Simulation summary

According to r²SCAN, the V_Sn–Nb_Sn center in cassiterite (tin dioxide) (in the q = -3 charge state) (remark: such values missed their lab check, which had only other elements) has a Sn 3d binding-energy shift from the defect-free crystal in the initial-state approximation (average of 2 atoms 4.5 Å from the defect center) of -1.08 eV, a Sn 3d binding energy shift from the defect-free crystal in the initial-state approximation, for one atom 4.6 Å from the defect centre (lower value of 2 site types at this distance) of -1.65 eV, an initial-state Sn 3d core-level shift (CLS, binding-energy scale) from pristine bulk for one atom in the shell 4.6 Å from the defect center, higher in value of the shell's 2 site classes of -1.13 eV and a Sn 3d EB(defective) − EB(pristine) in the initial-state picture for an atom 4.9 Å from the defect centre of -0.81 eV.